We ran r²SCAN+rVV10 on oxygen-deficient m-ZrO2, S.G. P21/c, 3.12% of the oxygen sublattice vacant without charge compensation (fully relaxed Zr32O62 supercell) (remark: not checked against measurements) and found that its calculated energy gap (counting any defect levels) is 0.98 eV.
We ran HSE06 hybrid DFT on Y-doped polar orthorhombic (Pca2_1) HfO2 with Y on 6.25% of cation sites, compensating vacancies on 1.56% and uncompensated vacancies on 3.12% of the O sites (fully relaxed, single Hf30Y2O61 SQS) (remark: not checked against measurements; an electronic state is unsure) and found that its calculated energy gap (counting any defect levels) is 1.55 eV.
When polar orthorhombic (Pca21) Hf0.5Zr0.5O2 with Fe on 12.5% of the cation sites and compensating vacancies on 3.12% of the O sites (stress-free, one quasi-random Hf14Zr14Fe4O62 cell, uniform polarization reversal with the polar and spacer layers swapping roles) is calculated with HSE06 on r²SCAN+rVV10 geometries (remark: an electronic state is unsure), the calculated energy gap (at the transition state) is 3.85 eV.
We ran HSE06 on r²SCAN+rVV10 geometries on wurtzite GaN co-doped with Zn (12.5% of cation sites) and Zr (12.5% of cation sites) (fully relaxed, single Ga36Zn6Zr6N48 SQS) (remark: this method missed its lab check) and found that its calculated energy gap (counting any defect levels) is 2.59 eV.
We ran optB86b-vdW on a 5-layer stack of GaSe in AbbA BccB AbbA BccB AbbA stacking (site order: bottom to top, uppercase = anion) (remark: not checked against measurements) and found that its calculated energy gap is 1.04 eV.
When polar Pca2₁ Hf0.5Zr0.5O2 containing Sc on 6.25% of cation sites together with compensating O-site vacancies on 1.56% of O sites ((111) thin film, in-plane biaxial strain -1%, one Hf15Zr15Sc2O63 quasirandom supercell, homogeneous ferroelectric switching along the Pbcm path in which O²⁻ penetrates the cation planes) is calculated with HSE06 on r²SCAN+rVV10 geometries, the calculated energy gap (at the transition state) is 4.90 eV.
When polar Pca2₁ ZrO2 containing Fe on 18.8% of cation sites together with compensating O-site vacancies on 4.69% of O sites (fully relaxed, single Zr26Fe6O61 SQS) is calculated with HSE06 hybrid DFT (remark: not checked against measurements), the calculated energy gap (counting any defect levels) is 3.36 eV.
We ran GGA-PBEsol on charge-compensated Nd-doped tetragonal HfO2 (P42/nmc) with Nd on 6.25% of cation sites and vacancies on 1.56% of O sites (in-plane lattice fixed to the polar phase's (001) plane at -2% biaxial strain, most stable orientation of this phase, one Hf30Nd2O63 special quasirandom structure) (remark: not checked against measurements; the tetragonal cell is distorted, and is tetragonal only on average; 4f levels left out) and found that its calculated energy gap (counting any defect levels) is 4.33 eV.